According to r²SCAN+rVV10, an MFM capacitor at V = 0 (film: Pca21 Hf0.5Zr0.5O2 (001), both electrodes: Mo (110)) (8 cation planes thick, ordered alloy, bcc Mo strained to fit the film, abrupt single-domain model, polarization counted from cubic fluorite, with Ru in place of the metal of the electrode's first plane at its top interface, polarized toward the top interface, at the interface that the polarization points toward) (remark: not checked against measurements; an electrode reconstructed) has an areal density of contacts from the film's Hf to the electrode's Ru of 13.9 per nm², a shortest length of contacts from the film's Hf to the electrode's Ru of 2.69 Å and a mean length of contacts from the film's Hf to the electrode's Ru of 3.15 Å.